Calculated properties

Q: What does r2SCAN give for Al-for-Si substitution at the Σ11 (113)[11̄0] symmetric tilt grain boundary in cubic fluorite-type CoSi₂ (one segregated atom for every 0.94 nm² of boundary) (remark: not checked against measurements)?
A: The segregation energy from a substitutional site in bulk CoSi2 (negative if bound) (most stable site) is -0.64 eV.

Task: estimate the PBEsol result for Al substituting for Co at the coincidence interface of Si-terminated CoSi2(111) with β-Si3N4(0001) (interfacial solute density of one atom per 0.49 nm², 4:1 surface cells in coincidence at 0°, Si₃N₄ side strained by -1.2% and -1.2%) (remark: not checked against measurements; an idealized interface, with no sites tried inside the Si3N4).
Answer: segregation energy from a substitutional site in bulk CoSi2 (negative if bound) (most stable site) -1.17 eV

Q: What does r2SCAN give for S substituting for Co at the coincidence interface of Si-terminated CoSi2(111) with N-terminated WC-type TaN(0001) (on the most strongly compressed Co site, 0.86 nm²/solute, 7:12 matched surface cells, rotated 10.9°, TaN strained by -2.2%/-2.2%) (remark: not checked against measurements; an idealized interface, with no sites tried inside the TaN; a lower structure may exist; the clean interface may be only metastable)?
A: The segregation energy from a substitutional site in bulk CoSi2 (negative if bound) is -0.30 eV.

Q: What does PBEsol give for Si substituting for Co at the coincidence interface of Si-terminated CoSi2(111) with Ru(0001) (one antisite per 0.86 nm² of interface, 7:13 surface-cell match, rotation angle 5.2°, Ru under 2% and 2% in-plane strain) (remark: not checked against measurements; an idealized interface, with no sites tried inside the Ru)?
A: The segregation energy from a substitutional site in bulk CoSi2 (negative if bound) (most stable site) is -1.15 eV.

Task: estimate the PBEsol result for S substituting for Co at the coincidence interface of Si-terminated CoSi2(111) with Ti(0001) (0.86 nm² of interface per solute atom, supercell with 7:12 surface cells, rotation angle 10.9°, in-plane strains in Ti of -2.2% and -2.2%) (remark: not checked against measurements; an idealized interface, with no sites tried inside the Ti; the partner has distorted; a lower, rearranged form isn't counted; the interface was relaxed in a higher electronic state).
Answer: segregation energy from a substitutional site in bulk CoSi2 (negative if bound) (most stable site) -0.22 eV

Q: What does RPBE give for P substituting for Co at the coincidence interface of Si-terminated CoSi2(111) with Si-terminated 3C-SiC(111) (interfacial solute density of one atom per 1.10 nm², 9:13 surface cells in coincidence at 13.9°, SiC side strained by 1.5% and 1.5%) (remark: not checked against measurements; an idealized interface, with no sites tried inside the SiC)?
A: The segregation energy from a substitutional site in bulk CoSi2 (negative if bound) (most stable site) is -0.29 eV.

Q: What does PBEsol give for Cl substituting for Co at the coincidence interface of Si-terminated CoSi2(111) with N-terminated wurtzite AlN(000-1) (one solute atom per 1.10 nm², matched at 9:13 surface cells, rotated by 13.9°, AlN strained by 0.7% and 0.7%) (remark: not checked against measurements; an idealized interface, with no sites tried inside the AlN)?
A: The segregation energy from a substitutional site in bulk CoSi2 (negative if bound) (most stable site) is -1.47 eV.

Q: What does r2SCAN+rVV10 give for As substituting for Si at the coincidence interface of Si-terminated CoSi2(111) with two sheets of graphene (substituting for Si 4.6 Å from the interface plane, one solute atom per 1.10 nm², matched at 3:7 surface cells, rotated by 10.9°, graphene strained by 0.1% and 0.1%) (remark: not checked against measurements; an idealized interface, with no sites tried inside the graphene)?
A: The segregation energy from a substitutional site in bulk CoSi2 (negative if bound) is 0.03 eV.

Task: estimate the r2SCAN result for Si substituting for Co at the coincidence interface of Si-terminated CoSi2(111) with bcc Ta(110) (one antisite per 1.22 nm² of interface, 5:8 surface-cell match, rotation angle 24.7°, Ta under 0.5% and -1.5% in-plane strain) (remark: not checked against measurements; an idealized interface, with no sites tried inside the Ta).
Answer: segregation energy from a substitutional site in bulk CoSi2 (negative if bound) (most stable site) -0.04 eV